First-principles data

At the DFT (PBEsol) level, ScSi2NbO8 (I-4m2) shows a length of lattice vector a of 6.488 Å, a lattice parameter c of 5.916 Å, a density of 4.295 g cm⁻³, a mean distance to the closest neighbouring atom of 1.704 Å and a mean nearest-neighbour (NN) distance of silicon for a coordination number of 4 of 1.631 Å.
According to AM05, a Se-for-S substitution (SeS) (next to 3 Hf) in trigonal ordered Hf0.5Zr0.5S2 (No. 164) (site fraction 1/16) (remark: doubtful: it includes the strain energy of another functional's geometry) has a substitutional energy of 0.3 eV.
According to HSEsol, the rhombohedral Al2CTe(11-20) surface (No. 160) (film thickness 5.4 Å) has a computed minimum direct band gap of 0.797 eV.
At the DFT (PBEsol) level, rhombohedral BFO (No. 161) (remark: not the ground state) shows a largest on-site spin moment of 3.560 Bohr magnetons. Experimentally, BiFeO3 (R3c) has an ordered moment of 3.75 μB (R3c, for Fe).